DFT results

At the HSE06@PBE level, hexagonal In2GaAlS6 (space group P-6m2) (at 2 gigapascals) shows a calculated min. direct gap of 1.440 eV.
According to rigid-ion Morse (force field), LiNbO3-type ZnSnO3 (space group R3c) (+2% uniaxial strain along [11-20]) has a cell volume per atom of 11.1 Å³ per atom.
According to PBE, cubic WS3 (space group Pm-3m) has an average DOS within approximately ±0.2 eV of the Fermi level of 0.649 states/eV per atom and an average vF of 5.117 10⁵ m/s.
At the PBE level, Ta6C2N (space group P312) shows a unit-cell edge length a of 5.379 Å, a cell parameter along the c axis of 4.944 Å, a mass density of 15.06 g/cm³, an average nearest-neighbor distance of 2.176 Å, a distance from tantalum to the closest atom in its first coordination shell of 2.174 Å and a longest Ta bond length in the first coordination shell of 2.186 Å.
According to SevenNet-0 (machine-learned potential), rhombohedral TiBiFe2O6 (space group R3) (-0.75% strain applied along the [0001] axis) (remark: not the ground state) has a strain energy per atom of 0.214 meV per atom and a σ (uniaxial, tension positive) of -0.756 GPa.
According to r2SCAN, trigonal ZnHgSSe (space group P3m1) has a unit-cell edge length a of 4.087 Å, a cell parameter along the c axis of 6.739 Å, a mass density of 6.422 g/cm³, an average nearest-neighbor distance of 2.422 Å, a distance from mercury to the closest atom in its first coordination shell of 2.559 Å and a longest Hg bond length in the first coordination shell of 2.643 Å.
At the r2SCAN+rVV10 level, Sn2S3Te (space group P3m1) (on the lattice of Mo2S3Te) shows an average DOS within approximately ±0.2 eV of the Fermi level of 0.248 states/eV per atom.
At the GLLB-SC level, HfZr3O8 (space group I-42m) (remark: doubtful) shows an orientationally averaged effective hole mass (harmonic average) of 1.449 m0.